Simulation summary

| formula | symmetry | method | remark | energy of formation [eV/atom] | expt. |
|---|---|---|---|---|---|
| Ta₃NbW₂ | P4/mmm, No. 123 | SevenNet-0 (machine-learned potential) | - | -0.1 | - |
| LiFeF₄ | I-4, No. 82 | r2SCAN meta-GGA | - | -2.7 | - |
| Cd2GeSiSb4 | I-4 | PET-MAD-S 1.6 (machine-learned potential) | - | 0.0 | - |
| MgK₂ZnH₅F | I4mm, No. 107 | PET-MAD-S 1.6 (machine-learned potential) | - | -0.7 | - |
| Hf4Te3Se | C2 | LAK | doubtful: it includes the strain energy of another functional's geometry | -0.6 | - |
| SnPbCl2I2 | P-1 | DFT-LDA | - | -1.1 | - |
| FePb2 | P42/mnm | MACE-MPA-0 (machine-learned potential) | not the ground state | 0.4 | - |
| CsN3 | R-3m | DFT-LDA | - | -0.4 | CsN3 (I4/mcm): formation enthalpy = -9.92 kJ/mol |